Computed values

| Crystal | Symmetry | System | Functional | Result | experiment |
|---|---|---|---|---|---|
| Sr₄CaTi₄VN₁₀ | P2₁/m | double counting: following, bands: pbesol, kelvin: 600 | PBEsol+DMFT at 600 K, paramagnetic | paramagnetic DMFT band gap 0.0 eV; DMFT quasiparticle mass enhancement m*/m_b 1.39; electronic specific heat coefficient γ per formula unit from dynamical mean-field theory 5.0 mJ/(mol K²); largest dynamically screened local magnetic moment along a single axis in the paramagnetic phase (DMFT) 0.33 Bohr magnetons; maximum DMFT instantaneous local moment √⟨m_z²⟩ 1.64 Bohr magnetons | - |
| MnP-type PdSi | - | - | PBEsol+DMFT at 600 K with a fixed double counting, paramagnetic | paramagnetic DMFT band gap 0.0 eV; DMFT quasiparticle mass enhancement m*/m_b 1.00; electronic specific heat coefficient γ per formula unit from dynamical mean-field theory 1.1 mJ/(mol K²); maximum DMFT instantaneous local moment √⟨m_z²⟩ 0.77 Bohr magnetons; largest dynamically screened local magnetic moment along a single axis in the paramagnetic phase (DMFT) 0.00 Bohr magnetons | band gap 0 eV (B31, a metal, no gap) |
| TiMo4Co3 | R-3m | double counting: fixed, kelvin: 600 | PBEsol+DMFT at 600 K with a fixed double counting, paramagnetic | paramagnetic DMFT band gap 0.0 eV; DMFT quasiparticle mass enhancement m*/m_b 2.60; electronic specific heat coefficient γ per formula unit from dynamical mean-field theory 111.7 mJ/(mol K²); largest dynamically screened local magnetic moment along a single axis in the paramagnetic phase (DMFT) 1.00 Bohr magnetons; maximum DMFT instantaneous local moment √⟨m_z²⟩ 1.80 Bohr magnetons | - |
| FePdSb₂ | P3̄m1 | double counting: fixed, bands: r2scan, kelvin: 600 | r2SCAN+DMFT at 600 K with a fixed double counting, paramagnetic | paramagnetic DMFT band gap 0.0 eV; largest dynamically screened local magnetic moment along a single axis in the paramagnetic phase (DMFT) 1.24 Bohr magnetons; maximum DMFT instantaneous local moment √⟨m_z²⟩ 2.07 Bohr magnetons | - |